Simulation summary

CsBiF4 (space group R-3m); LDA; calculated energy band gap 4.55 eV